First-principles data

Q: What does HSE06 give for the Mg–Mg complex (Mg(Al)–Mg(Al)) in sapphire (alumina) (charge -1, spin 1/2, about C1 symmetry, nucleus: O with 4 Al at 1.87 to 2.02 Å, 2.51 Å from the atom with the most spin)?
A: The ¹⁷O principal hyperfine coupling constant (smallest in magnitude) is 4.67 MHz, the ¹⁷O principal hyperfine coupling constant (middle by magnitude) is 4.76 MHz, the largest-magnitude principal value of the ¹⁷O hyperfine tensor is -57.4 MHz and the core contribution to the ¹⁷O Fermi contact term is 17.2 MHz.

Q: What does HSE06 give for Si on Hf's site next to Y on Hf's site in HfO2 [Pca21] (charge 0, spin 1/2, about C1 symmetry, nucleus: O with 3 Hf at 2.08 to 2.22 Å and 1 O at 2.19 Å, 2.19 Å from the atom with the most spin) (remark: a lower, rearranged state exists; the electron may be partly the host's own)?
A: The ¹⁷O principal hyperfine coupling constant (smallest in magnitude) is -7.94 MHz, the ¹⁷O principal hyperfine coupling constant (middle by magnitude) is -9.23 MHz, the largest-magnitude principal value of the ¹⁷O hyperfine tensor is -180 MHz and the core contribution to the ¹⁷O Fermi contact term is 49.0 MHz.